Calculated properties

formula; space group; case; method; remark; result
Ba3Ti2SnO9; Cmmm; -; r2SCAN; doubtful; electron band mass 2.18 m0
BaSrZrHfO6; F-43m; -; LAK; -; heat of formation -3.70 eV atom⁻¹
NiCu8Sb3; I-4m2; -0.5% uniaxial strain along [001]; PBEsol; -; "lattice constant a 3.831 Å; c-axis length 22.84 Å; mass per unit volume 9.241 g/cm3; mean distance to the closest neighbouring atom 2.675 Å; minimum first-shell distance around Sb 2.642 Å; d_max from Sb to its first coordination shell 2.732 Å"
Ti2TaMoSi4; Pmm2; -; PBE; -; d_max from Ta to its first coordination shell 3.029 Å
Nb2VSi6; C222; -; PBEsol; -; "lattice constant a 4.676 Å; lattice constant b 8.187 Å; c-axis length 6.487 Å; mass per unit volume 5.420 g/cm3; mean distance to the closest neighbouring atom 2.519 Å"
NbW2Ta; P2/m; -2.4% biaxial strain in the (001) plane; r2SCAN; doubtful; elastic strain energy 16.95 meV atom⁻¹
YIn3N4; C2/m; -; vdW-DF-cx; -; calculated smallest valence-to-conduction band gap at the same k-point 0.637 eV
TiAl; R-3m; -; r2SCAN; -; volume per atom 16.6 Å^3/atom
TiIr2PtSi4; Pm; -1% uniaxial strain along [010]; r2SCAN; -; "lattice constant a 5.745 Å; lattice constant b 3.647 Å; c-axis length 6.022 Å; mass per unit volume 10.09 g/cm3; mean distance to the closest neighbouring atom 2.414 Å; minimum first-shell distance around Ti 2.580 Å"
SnCO4; C2/m; -; PW91; doubtful: it includes the strain energy of another functional's geometry; heat of formation -1.10 eV atom⁻¹
HfSnS3Se; Cm; -; r²SCAN+rVV10; doubtful: so small a gap may close between the k-points; calculated VBM–CBM gap 0.07 eV
ordered In0.5Ga0.5N; P-6m2; -; PBEsol; -; volume per atom 13.1 Å^3/atom